Calculated properties

[r2SCAN] Au₄Sr₃Ge₄ (No. 71): theoretical bandgap energy = 0.0 eV
[r2SCAN] scheelite thorium germanate, (110) face: surface energy per unit area = 1.2 J/m2
[HSE06] Bi₂Sr₃BaO (No. 107): minimum vertical separation between the two lowest conduction bands near the CBM (HSE06, up to 5 eV) = 0.62 eV
[r2SCAN+rVV10] Pt₇Mn (No. 225): K0 = 261 GPa
[r2SCAN+rVV10] α-selenium dioxide: STH level depth = 1.45 eV, EST (hole) = 0.374 eV
[r2SCAN+rVV10] GaSr₃P₃ (No. 64): mass density = 3.82 g/cc, decomposition energy (negative if stable) = -47 meV per atom, cohesive energy = 3.98 eV atom⁻¹
[r2SCAN+rVV10] VCuAl2 (P4/mmm), (103) surface: surface energy per unit area = 1.8 J/m2
[r2SCAN+rVV10] Cs4SBr2 (I41/amd): heat of formation = -1.7 eV atom⁻¹